Computed values

formula & symmetry & theory & result \\
\hline
LaMg2Ir2 & I4/mmm & r²SCAN & absorptive part of the interband relative permittivity at 0.5 eV 17; absorptive part of the interband relative permittivity at 0.75 eV 23; absorptive part of the interband relative permittivity at 1 eV 21; absorptive part of the interband relative permittivity at 1.25 eV 23; absorptive part of the interband relative permittivity at 1.5 eV 25; absorptive part of the interband relative permittivity at 2 eV 26 \\
Ca$_{3}$Zn$_{4}$Si$_{2}$ & C2/m & r²SCAN & bulk modulus B 54 GPa \\
CuAu3Ge & P21/m & r²SCAN & Ge 4p PDOS per atom integrated over occupied states 2.9; DOS-weighted average of E − E$_{F}$ over occupied Ge 4p states -4.19 eV \\
CuSn$_{4}$S$_{8}$ & F-43m & r²SCAN & absorptive part of the interband relative permittivity at 3 eV 3.5; absorptive part of the interband relative permittivity at 5 eV 10 \\
MgCoIr & Imma & r²SCAN & absorptive part of the interband relative permittivity at 0.5 eV 47; absorptive part of the interband relative permittivity at 0.75 eV 33; absorptive part of the interband relative permittivity at 1 eV 31; absorptive part of the interband relative permittivity at 1.25 eV 37; absorptive part of the interband relative permittivity at 1.5 eV 34; absorptive part of the interband relative permittivity at 2 eV 25 \\
HfPd6Ge & Cmmm & r²SCAN & EFG V$_{zz}$ (Hf) 9.34 ×10²¹ V/m²; EFG asymmetry (Hf) 0.95; Hf quadrupolar coupling constant C$_{Q}$ (absolute value) 761 MHz; highest nuclear quadrupole resonance frequency of hafnium 147 MHz; EFG V$_{zz}$ (Ge) 4.16 ×10²¹ V/m²; EFG asymmetry (Ge) 0.50 \\
InCrF$_{6}$ & C2/m & r²SCAN+U+rVV10 & computed E$_{g}$ 3.59 eV \\
NbMnGaC & P-3m1 & r²SCAN & Ga 4p PDOS per atom integrated over occupied states 2.2; DOS-weighted average of E − E$_{F}$ over occupied Ga 4p states -3.39 eV; C 2p PDOS per atom integrated over occupied states 3.2; DOS-weighted average of E − E$_{F}$ over occupied C 2p states -5.04 eV \\
SrLaPd$_{4}$In$_{2}$ & P-6m2 & r²SCAN & mean atoms-in-molecules (AIM) basin volume for Sr 19.8 Å^3; mean atoms-in-molecules (AIM) basin volume for La 22.0 Å^3; mean atoms-in-molecules (AIM) basin volume for Pd 23.8 Å^3; mean atoms-in-molecules (AIM) basin volume for In 22.7 Å^3 \\
Sc2Ag3Sn3 & Pmmm & r²SCAN & plasma frequency ω$_{p}$ 4.00 eV; rms electron group velocity at E$_{F}$ 6.10 ×10⁵ m/s; ρλ 20.9 ×10⁻¹⁶ Ω m²; ω$_{p}$,min 3.73 eV; maximum Drude plasma frequency 4.20 eV; resistivity scaling figure of merit ρλ for the best axis 18.6 ×10⁻¹⁶ Ω m² \\
ScPd$_{4}$Sn & C2/m & r²SCAN & C$_{44}$ 52.6 GPa; C$_{55}$ 5.4 GPa; C$_{66}$ 57.2 GPa; C$_{15}$ 8.4 GPa; C$_{25}$ -13.2 GPa; C$_{35}$ -9.7 GPa \\
TlAuI$_{3}$ & C2/m & r²SCAN+rVV10 & VBM-referenced center of mass of the occupied I 5p partial DOS -1.81 eV \\
RaSeF6 & R-3m & r²SCAN shifted to the HSE06 gap & real part of the refractive index at 589 nm with the electric field perpendicular to c 1.73; refractive index n$_{c}$ at 589 nm 1.75 \\
Ge2P2Se6 & Pc & r²SCAN+rVV10 & effective electron mass at 15° to the a* axis 0.44 m0; electron effective mass along [010] 0.57 m0; effective electron mass at 15° to the c direction 1.7 m0 \\
Ga2Se5 & C2/m & r²SCAN+rVV10 & bandgap pressure coefficient α$_{P}$ -24.8 meV/GPa; computed band-gap deformation potential dE_g/d ln V 0.51 eV; computed hydrostatic deformation potential of the lowest direct gap (dE/d ln V) 0.09 eV; B 20.6 GPa \\
C$_{12}$H$_{30}$Cl$_{2}$N$_{2}$NiO$_{6}$ & P-1 & r²SCAN+rVV10 & closest H–O contact distance 0.98 Å; closest H–C contact distance 1.09 Å; closest N–C contact distance 1.48 Å; closest H–Cl contact distance 2.03 Å; closest Ni–O contact distance 2.06 Å \\
La12MgIn3 & P4/mmm & r²SCAN & EFG V$_{zz}$ (Mg) 0.08 ×10²¹ V/m²; EFG asymmetry (Mg) 0.00; Mg quadrupolar coupling constant C$_{Q}$ (absolute value) 0.370 MHz; highest nuclear quadrupole resonance frequency of magnesium 0.111 MHz \\
Y$_{2}$Re$_{3}$Si$_{5}$ & P4/mnc & r²SCAN & EFG V$_{zz}$ (Y) 6.68 ×10²¹ V/m²; EFG asymmetry (Y) 0.26 \\
TlSi$_{3}$BO$_{8}$ & P-1 & r²SCAN + SOC & spin splitting ΔE$_{VB}$ 0.00 meV; valence-band spin-splitting coefficient α 0.00 eV Å; magnitude of the conduction-band spin splitting 0.00 meV; SOC-induced spin-splitting parameter α (conduction band) 0.00 eV Å \\
C$_{10}$H$_{8}$Br$_{2}$N$_{2}$Pb & C2/c & r²SCAN+rVV10 & electron DOS mass m$_{de}$ 2.4 m0; effective density of states at the conduction band edge at 300 K 9.4e+19 per cm³; energy of the next conduction band above the lowest one 0.73 eV; effective mass (holes) 2.9 m0; DOS effective mass m*$_{DOS}$ (holes) 2.5 m0; effective density of states in the valence band at 300 K 1e+20 per cm³ \\
Rb2LiVO4 & Cmc21 & r²SCAN & bulk modulus B 38 GPa \\
MgIn$_{6}$Sn$_{2}$ & P-3m1 & r²SCAN & average partial charge on magnesium by Bader partitioning 1.32 e; average partial charge on indium by Bader partitioning -0.05 e; average partial charge on tin by Bader partitioning -0.52 e \\
K$_{3}$TiO$_{3}$(NH$_{2}$) & P-1 & r²SCAN & effective mass of holes at 6° to the bc-plane normal 31 m0; effective mass of holes in a direction inclined at 15° to [01−1] 38 m0 \\
C$_{8}$H$_{11}$N$_{3}$O$_{3}$S & P-1 & r²SCAN+rVV10 & heat of formation -0.27 eV atom⁻¹ \\